First-principles data

Crystal & Symmetry & Case & Theory & Result \\
\hline
Fe6 Ge3 Si1 W2 & I4mm & -2.4% biaxial strain in the (001) plane & GGA-PBEsol & mean atomic volume 11.4 A^3/atom \\
Ir1 O6 Sc3 & R-3 & +0.5% biaxial strain in the (0001) plane & SevenNet-l3i5 (machine-learned potential) & mean atomic volume 12.2 A^3/atom \\
Ag1 Rh7 & Fm-3m & +2.4% biaxial strain in the (001) plane & HSEsol & mean atomic volume 13.9 A^3/atom \\
Ge4 Hf4 Ta2 Ti1 Zr1 & Pmm2 & - & r²SCAN & N(E) within ~0.4 eV of EF 0.654 states/eV per atom \\
Ge1 Si13 & Cm & +1.6% uniaxial strain along [010] & r²SCAN & mean atomic volume 20.5 A^3/atom \\
chalcopyrite silver aluminium diselenide & - & - & PET-MAD-S 1.6 (machine-learned potential) & E_f -0.74 eV per atom \\
FeCoNi4 & C2/m & - & PBEsol+SOC & N(E) within ~0.2 eV of EF 0.885 states/eV per atom; largest single-site spin moment (m_max) 2.654 Bohr magnetons; maximum absolute local orbital moment 0.072 Bohr magnetons \\
Li2CdSiS2Se2 & Pc & - & GGA-PBEsol & harmonic mean of the directional hole effective masses 0.905 m_e; median optical transition energy 5.867 eV; total-energy difference E − E(ordered Fmm2) -3.223 meV/atom \\
La3 Lu1 Mg4 & P4/mmm & +0.75% biaxial strain in the (001) plane & r²SCAN+D4 & N(E) within ~0.2 eV of EF 1.051 states/eV per atom; strain energy Es 0.549 meV/atom; average in-plane stress (σxx + σyy)/2 (tensile > 0) 0.321 GPa \\
Au1 In2 Pd1 & P-3m1 & - & TM & calculated Eg 0.00 eV \\
Bi1 Lu2 O2 & I4/mmm & at 8 GPa & HSE06 & N(E) within ~0.2 eV of EF 0.084 states/eV per atom \\
Bi2 Na2 O2 S1 Se1 & Cm & - & r²SCAN & electron effective mass 0.30 m_e \\
Ag5Al4 & P-1 & -1.5% uniaxial strain along [001] & SevenNet-0 (machine-learned potential) & mean atomic volume 17.0 A^3/atom \\
Ga3AlBP5 & R3m & - & r²SCANh & calculated Eg 1.58 eV \\
La1 Pb2 Pt1 Si1 & I4mm & - & HISS & calculated Eg 0.00 eV \\
Cr2Pt2AgAu3 & Fmmm & - & rVV10 & N(E) within ~0.2 eV of EF 0.647 states/eV per atom; spin polarisation near the Fermi level 80.43 %; largest single-site spin moment (m_max) 3.559 Bohr magnetons \\
Gd3NbO7 & C2221 & +3% shear strain between [010] and [100] & GGA-PBEsol & calculated Eg 2.42 eV \\
Fe2 Ni1 W1 & P4/mmm & +1.6% biaxial strain in the (001) plane & r²SCAN & average in-plane stress (σxx + σyy)/2 (tensile > 0) 4.676 GPa \\
Bi5 Ga1 & C2/c & at 6 GPa & PBEsol+D3(BJ) & N(E) within ~0.4 eV of EF 0.507 states/eV per atom \\
Ga2 Pd1 Pt1 Zr2 & P-6m2 & - & SevenNet-l3i5 (machine-learned potential) & mean atomic volume 17.6 A^3/atom \\
Pt3 Se6 Te2 V1 & P3m1 & +2% uniaxial strain along [11-20] & LDA & spin polarisation near the Fermi level 45.81 %; largest single-site spin moment (m_max) 1.531 Bohr magnetons \\
Ag4Pt3 & Imm2 & - & r²SCAN & N(E) within ~0.2 eV of EF 0.529 states/eV per atom \\
Pd5 Ru1 & C2/m & -1.6% uniaxial strain along [100] & SOGGA & N(E) within ~0.2 eV of EF 1.554 states/eV per atom; strain energy Es 2.935 meV/atom; σ (uniaxial, tension positive) -4.169 GPa \\
Bi1 Li1 O2 & P21/m & - & PBEsol+U+D3 & electron effective mass 0.69 m_e \\